Computed values

Formula, Space group, System, Theory, Remark, Result
trigonal MgCd5Se3Te3, P3m1, "As substituting for Te (AsTe) (next to 3 Cd and 1 Mg), 1 in 9", PBEsol, doubtful, net spin magnetisation per cell 0.481 μ_B; maximum local spin moment 0.058 μ_B
monoclinic Y4AsO4Cl, P2/m, "N substituting for O (NO) (site 1 of 2), 12.5% N", PBE, doubtful, net spin magnetisation per cell 0.103 μ_B; maximum local spin moment 0.020 μ_B
monoclinic GeSi2N4, Cc, "neutral vacancy on the N sublattice (VN) (site 2 of 4), 28-atom cell", LAK, -, net spin magnetisation per cell 1 μ_B; maximum local spin moment 0.163 μ_B
In3PAs2, I-4m2, "Pb substituting for In (next to 4 As), under -1.5% of biaxial strain in the (001) plane, 16.7% Pb", PBE+D3, doubtful, net spin magnetisation per cell 0.017 μ_B; maximum local spin moment 0.002 μ_B
YNbO4, P2/c, "neutral Y vacancy, 24-atom cell", PBEsol, -, net spin magnetisation per cell 3 μ_B; maximum local spin moment 0.444 μ_B
trigonal Ga8Te2Se5S, P3m1, "Br substituting for Te (BrTe) (site 2 of 2), 16.7% Br", PBE+D3(BJ), doubtful, net spin magnetisation per cell 0.486 μ_B; maximum local spin moment 0.022 μ_B
cubic Sc3InN4, Pm-3m, "neutral vacancy on the N sublattice (VN) (next to 6 Sc), 32-atom cell", r²SCAN, doubtful, net spin magnetisation per cell 0.322 μ_B; maximum local spin moment 0.023 μ_B
Y3SiF5, P-62m, "neutral F vacancy (3-fold site), 27-atom cell", PBEsol, doubtful, net spin magnetisation per cell 0.332 μ_B; maximum local spin moment 0.054 μ_B
epsilon-molybdenum(VI) oxide, -, "H substituting for O (HO) (site 2 of 3), 1 in 24", rev-vdW-DF2, "doubtful: the moment doesn't fit the electron count, so bands are partly filled on this k-mesh", net spin magnetisation per cell 0.554 μ_B; maximum local spin moment 0.132 μ_B
thortveitite-type scandium disilicate, -, "Sb substituting for Si (SbSi), 1 in 6", PBEsol, -, net spin magnetisation per cell 0.999 μ_B; maximum local spin moment 0.197 μ_B
aluminum nitride, -, "Si substituting for Al (SiAl) in a sheet, 1 in 16", PBE, "doubtful: the k-mesh, or the interpolation on it, may be too coarse", net spin magnetisation per cell 0.473 μ_B; maximum local spin moment 0.007 μ_B
orthorhombic GaScAl2O6, Imm2, "N substituting for O (NO) (next to 2 Al and 1 Sc), 1 in 24", PBEsol, -, net spin magnetisation per cell 1.001 μ_B; maximum local spin moment 0.508 μ_B
rhombohedral MgZnO2, R3m, "neutral vacancy on the Mg sublattice (VMg), 28-atom cell", PBEsol, -, net spin magnetisation per cell 2 μ_B; maximum local spin moment 0.301 μ_B
tetragonal Cu3Ni5, I4/mmm, "Mn substituting for Cu (MnCu) (next to 4 Cu and 8 Ni), 16.7% Mn", PBE, -, net spin magnetisation per cell 7.968 μ_B; maximum local spin moment 3.340 μ_B
trigonal MgZn2O3, P3m1, "Fe substituting for Zn (FeZn) (site 2 of 4), 1 in 12", PBEsol, "doubtful: the moment doesn't fit the electron count, so bands are partly filled on this k-mesh", net spin magnetisation per cell 4.363 μ_B; maximum local spin moment 3.343 μ_B
orthorhombic BTO, Amm2, "neutral vacancy on the O sublattice (VO) (next to 2 Ti), 30-atom cell", PBEsol, doubtful, net spin magnetisation per cell 0.389 μ_B; maximum local spin moment 0.077 μ_B
triclinic lanthanum yttrium oxide, P1, "neutral H in an interstitial position (H_i), 30-atom cell", PBEsol, -, net spin magnetisation per cell 1 μ_B; maximum local spin moment 0.142 μ_B
monoclinic MgCdCl4, C2/m, "Sb substituting for Cd (SbCd), 1 in 6", PBE+D3(BJ), -, net spin magnetisation per cell 1 μ_B; maximum local spin moment 0.360 μ_B
Cs2MnTe2, C2/c, "neutral H interstitial, 30-atom cell", PBE, -, net spin magnetisation per cell 1 μ_B; maximum local spin moment 4.106 μ_B
Hf3TiO8, I-42m, "neutral Hf vacancy (8-fold site), 24-atom cell", PBE, -, net spin magnetisation per cell 4 μ_B; maximum local spin moment 0.351 μ_B
GeSiC2, P-4m2, "In substituting for Ge, 1 in 8", PBEsol, doubtful, net spin magnetisation per cell 0.371 μ_B; maximum local spin moment 0.027 μ_B
rhombohedral Zn2GaAl3O8, R-3m, "N substituting for O (NO) (next to 2 Al, 1 Ga and 1 Zn), 1 in 16", PBEsol, -, net spin magnetisation per cell 0.998 μ_B; maximum local spin moment 0.398 μ_B
tetragonal Cs3TaO8, I-42m, "N substituting for O (NO) (site 1 of 2), 1 in 16", r²SCAN, -, net spin magnetisation per cell 1.001 μ_B
orthorhombic HfZrTi2O8, Cmm2, "P substituting for O (PO) (site 2 of 4), 12.5% P", PBEsol, -, net spin magnetisation per cell 1 μ_B; maximum local spin moment 0.343 μ_B